Simulation summary

PBE0-1/3 predicts that Mg4SiGeO8 (No. 216) has a calculated band gap of 7.6 eV.
r2SCAN gives Ba2Sr2Ti2Se5S3 (No. 1) a highest zone-centre vibration of the computed cell of 458.5 cm⁻¹ and an energy of mixing from BaSrTiS4 and BaSrTiSe4 in the P21/m structure of -0.242 meV/atom.